Simulation summary

According to r2SCAN+rVV10, dimethylaluminium chloride adsorbed on Ge(100)-(2×1) terminated by one Cl on each dimer atom (0.78 intact molecules per nm²) (remark: not checked against measurements; counts from the monomer, though the vapour can be largely dimers; at best metastable, as a reacted form is lower in r2SCAN+rVV10) has an adsorption energy (negative if bound) of -0.57 eV.

At the RPBE//rev-vdW-DF2 level, *TaBr5 + *AlH3 → *AlH3Br + *TaBr4 on Al-terminated Al3Ta(110) (remark: this method puts whole depositions too far uphill) shows a reaction energy with each species adsorbed separately of -1.05 eV.

At the r2SCAN+rVV10 level, Si2Cl6/a-SiO2 with 4.1 surface Si-CH3 groups per nm² (0.69 intact molecules per nm²) (remark: not checked against measurements; one small patch, and a learned potential made the glass) shows an adsorption energy (negative if bound) of -0.50 eV.

According to r2SCAN+rVV10, a rearranged form of bare C54-TiSi2(001), after adsorbing 0.6 H per nm² (simulation cell with a 1.57 nm² cross-section parallel to the surface) has a number of cleaved back bonds in the supercell of 0.0.